Calculations on an isolated pair of neutral Cd and Ba atoms (lowest electronic state found, relative to the separate atoms) with scalar-relativistic LDA (remark: not checked against measurements) yield an interaction energy (1.4 Å apart) of 55.54 eV, an interaction energy (1.5 Å apart) of 38.42 eV, an interaction energy (1.6 Å apart) of 26.85 eV, an interaction energy (1.8 Å apart) of 13.46 eV, an interaction energy (2 Å apart) of 6.973 eV and an interaction energy (2.2 Å apart) of 3.729 eV.
With harmonic transition-state theory on RPBE//rev-vdW-DF2, we obtain for the reaction Al(hfac)* → Al* + hfac* on Ru(0001) (hfac: hexafluoroacetylacetonate) a log10 of the forward rate constant in s⁻¹ (200 °C) of -1.6, a log10 of the forward rate constant in s⁻¹ (300 °C) of 1.1, a log10 of the forward rate constant in s⁻¹ (400 °C) of 2.9 and a log10 of the backward rate constant in s⁻¹ (300 °C, per site at unit coverages) of 9.8.
Calculations on a pair made of an In monovacancy and an Al substitutional on Zn in InGaZnO4 (P2/m, #10) (Ga and Zn ordered in rows, charge -1, spin 1/2, on the In site with 6 O at a mean 2.19 Å, about Cs symmetry, nucleus: O with 1 Zn at 2.02 Å and 2 In at 2.22 to 2.23 Å, with the most spin) with HSE06 yield a net p spin on the atom (in its PAW sphere) of 0.725 electrons.
Calculations on the gas-phase ion-pair formation e⁻ + SeCl(OiPr) → SeCl⁻ + OiPr⁺ (rearranged) + e⁻ with PBE0-D3(BJ)//ωB97X-D3(BJ) (remark: not checked against measurements) yield a thermochemical threshold energy at 0 K of 5.61 eV.
With PBE0-D3(BJ)//ωB97X-D3(BJ), we obtain for the gas-phase dissociative electron attachment e⁻ + SiF2(NEtMe) → SiF2 + NEtMe⁻ (remark: not checked against measurements) a thermochemical threshold energy at 0 K of 1.60 eV.
With r2SCAN, we obtain for wurtzite Al0.67Sc0.33N with Y on 8.33% of the cation sites ((0001) film at -1% biaxial strain, one quasi-random Al28Sc16Y4N48 cell) (remark: not checked against measurements) a static permittivity perpendicular to c (at fixed strain) of 10.04 and a static permittivity along c (at fixed strain) of 13.27.
Calculations on one CH4 molecule on free-standing graphene with a six-atom hole (one ring) whose 6 rim atoms each carry one H with RPBE-D3(0) on r2SCAN+rVV10 geometries (remark: r2SCAN+rVV10 missed its lab check on the few such cases measured) yield an adsorption energy (in its physisorption well, negative if bound) of -0.186 eV.
With r2SCAN, we obtain for S substituting for Al at the metastable form of the coincidence interface of Al-terminated θ-CuAl2(001) with Ta-terminated WC-type TaN(0001) (one solute atom per 1.08 nm², matched at 3:15 surface cells, rotated by 15°, TaN strained by 0.1% and -3.7%) (remark: not checked against measurements; an idealized interface, with no sites tried inside the TaN; the clean interface may be only metastable) a segregation energy from a substitutional site in bulk CuAl2 (negative if bound) (most stable site) of -0.93 eV.
Calculations on delta-AuSn (P6_3/mmc, #194) with TASK (remark: not checked against measurements) yield a Fermi surface area summed over both spins of 27.6 Å⁻², a mean Fermi velocity of 13.5 ×10⁵ m/s and a density of states at the Fermi level of 0.302 states/(eV atom).
With ωB97M-V/SMD//B3LYP-D4 with 12 explicit outer waters, we obtain for [Cu(SO3)(H2O)2]- in aqueous media (trigonal planar, singlet, ligand bound by 1 S; ligand, in any protonation state: sulfite) a total intrinsic atomic orbital charge on the outer waters of -0.32 e.
With r2SCAN, we obtain for layer-doped Pca21 HfO2 (Al cation fraction 6.25%, adjacent cation planes parallel to the ab plane filled in succession, charge compensated by vacancies on 1.56% of the O sublattice) (stress-free, Hf30Al2O63 cell, uniform polarization reversal with the polar and spacer layers swapping roles) (remark: not checked against measurements) an energy of the reversed state relative to the start, with the dopants left in place of 23.9 meV per formula unit and a spontaneous polarization (half the charge switched along c) of 44.8 μC/cm².
Calculations on the reaction SiCl2I2* → SiCl2I* + I* on Si-terminated ZrSi2(021) (axes c < a < b) with rev-vdW-DF2 (remark: this method missed its lab check; the saddle is mainly another motion than the bond's breaking) yield an activation barrier from the adsorbed reactant of 0.00 eV and an energy of the transition state relative to the gas-phase reactant of -0.77 eV.
With RPBE ΔSCF on r2SCAN+rVV10 geometries, we obtain for a surface Ru atom (bonded to 6 Al and 4 Ru, and to Br of the adsorbate; 0.1 Å above the adsorbate-free surface's top heavy atom; one of 4 alike) beside intact adsorbed TiBr4 on bare RuAl(110) surface (coverage 1.00 per nm²) (remark: its lab check passed, but had no case like this; partly dissociated, with a bond stretched by over 18%; at best metastable, as a reacted form is lower) a core-level Ru 3d5/2 binding-energy shift (relative to the substrate's own line) of -0.04 eV.
With r2SCAN + Landauer transport, we obtain for interstitial C at the asymmetric 52.2° grain boundary (3 -4 0)/(2 -11 10) (Σ75) in fcc Rh (site ranked 1 of 141 from the most stable by a learned potential, 0.92 solute atoms per nm²) (remark: this method missed its lab check on pure metals' clean boundaries) a specific resistance added to the clean boundary's of 0 fΩ m², a specific resistance of 0.414 fΩ m², a mean electron reflection probability (incident from the (3 -4 0) grain) of 49.3 %, a mean electron reflection probability (incident from the (2 -11 10) grain) of 48.8 % and a Landauer conductance per area of 1.185 ×10¹⁵ S/m².
Calculations on a C atom (bonded to H and 2 C; C-C 1.35 to 1.46 Å; the lower in binding energy of 2 such) of gaseous 1-isopropylcyclopentadiene (iPrCpH) (isolated molecule) with r2SCAN ΔSCF on r2SCAN+rVV10 geometries yield a core-level C 1s binding energy (from the vacuum level, calibrated to one measured line) of 289.78 eV, a core-level C 1s binding-energy shift (relative to C bonded to 4 H in gaseous CH4) of -1.06 eV, an initial-state part of the C 1s shift (relative to C bonded to 4 H in gaseous CH4) of 0.30 eV and a final-state (screening) part of the C 1s shift (relative to C bonded to 4 H in gaseous CH4) of -1.36 eV.
With optB88-vdW//rev-vdW-DF2, we obtain for WO2Br2/W(110) (remark: the same calculation in rev-vdW-DF2 missed its lab check on binding energies; a bond is so stretched that an adsorbate may be little more than its pieces) a harmonic free energy of adsorption at 10 Pa (200 °C) of -3.23 eV, a harmonic free energy of adsorption at 10 Pa (300 °C) of -2.94 eV and a harmonic free energy of adsorption at 10 Pa (400 °C) of -2.66 eV.
Calculations on a pair made of C at an interstitial site and substitutional Pt in Si (charge +1, spin 1/2, about Cs symmetry, nucleus: Si with 4 Si at 2.34 to 2.37 Å, 3.43 Å from the atom with the most spin, mean of 2 alike) with r2SCAN on HSE06 geometries (remark: the isotropic part lacks core polarization) yield an isotropic ²⁹Si hyperfine coupling a of -25.3 MHz and an axial ²⁹Si hyperfine coupling b (A∥ = a + 2b) of -3.66 MHz.
With r2SCAN+rVV10, we obtain for Ta(NMe2)5 adsorbed on bare Cu(111) (coverage 0.67 per nm², intact) a shortest bond from adsorbate H to surface Cu of 2.20 Å, a largest change in Ta-N bond length on adsorption of 0.020 Å and a largest change in C-H bond length on adsorption of 0.015 Å.
Calculations on Li on Ge's site in alpha-GeTe (R3m) with r2SCAN+rVV10 with HSE06 band edges + a hydrogenic model with r2SCAN's band mass (remark: spin-orbit coupling matters here, and is left out; this method missed its lab check) yield a transition level above valence band (0/-1) of 0.00 eV and a transition level below conduction band (0/-1) of 0.72 eV.
Calculations on gaseous Li(allyl) (name: (allyl)lithium) with ωB97X-D3(BJ) yield a zero-point energy of 1.888 eV.
With r2SCAN+rVV10, we obtain for wurtzite GaN doped with 8.33% Gd on the cation sites ((0001) film at -1% biaxial strain, one quasi-random Ga44Gd4N48 cell, uniform polarization reversal through the layered hexagonal structure) (remark: this method missed its lab check; real films switch at far lower fields) an intrinsic coercive field from the path's steepest slope (forward) of 45.1 MV/cm and an intrinsic coercive field from the path's steepest slope (backward) of 45.1 MV/cm.
With ωB97M-V/SMD//B3LYP-D4, we obtain for the second transition state in the aqueous oxidation of the Si-Si bond of Si(SiH3)(OH)2-SiH3 (a cluster model of silicon) by peracetic acid (3 further explicit waters, etchant at 1 mol/L, multistep oxidation; at this point: 2 Si-O bonds form, Si-Si breaks and O-O breaks) a Si-Si Wiberg bond order (bond to the leaving group) of 0.70, an intrinsic atomic orbital charge on the central Si of 1.14 e, an intrinsic atomic orbital charge on the leaving Si of 0.39 e and a Si-O Wiberg bond order (forming bond) of 0.05.
With PBE0-D3(BJ)//ωB97X-D3(BJ), we obtain for the gas-phase DEA reaction AlBr3(CO) + e⁻ → AlBr2(CO) + Br⁻ (remark: not checked against measurements) a thermochemical threshold energy at 0 K of 0.85 eV.
With HSE06, we obtain for Zr on W's site beside an adatom of H in free-standing monolayer 2H-WSe2 (remark: the same atoms are lower as another defect; such values missed their lab check) a transition level above valence band (0/-1) of 0.65 eV, a transition level below conduction band (0/-1) of 1.43 eV and a transition level relative to the vacuum level (0/-1) of -4.83 eV.